Calculated properties

We ran optB86b-vdW on rhombohedral bismuth triiodide and found that its magnetic moment is 0.00 μB/atom. When Ir$_{3}$Rh$_{3}$Mg$_{2}$C [R3m] is calculated with DFT-r2SCAN, the magnetic moment is 0.00 μB/atom. When lanthanum zinc titanate [Fm$\bar{3}$m] is calculated with DFT-r2SCAN, the magnetic moment is 0.00 μB/atom. When KBaSrPt [P3m1] is calculated with r2SCAN+rVV10, the magnetic moment is 0.00 μB/atom. When SrTlF$_{5}$ [C2/c] is calculated with r2SCAN+rVV10, the magnetic moment is 0.00 μB/atom. We ran vdW-DF-cx on ReO$_{2}$I$_{2}$ [I4/mmm] and found that its magnetic moment is 0.00 μB/atom. We ran DFT-r2SCAN on Ga$_{2}$Ni$_{4}$Sr [P4$_{2}$/mnm] and found that its magnetic moment is 0.00 μB/atom. We ran DFT-r2SCAN on Os$_{10}$Ru$_{2}$B$_{15}$ [Cmcm] and found that its magnetic moment is 0.00 μB/atom.